formula  symmetry  method  absorption cross section per particle volume (C_abs/V) for a small sphere immersed in water, 400 to 700 nm [μm²/μm³]  absorption cross section per particle volume (C_abs/V) for a small sphere immersed in water, 700 to 1350 nm [μm²/μm³]
La2Ag5Zn5  Pmmm  r²SCAN  28  4.6
Ta2Fe3Rh  P63/mmc  r²SCAN  12  3.7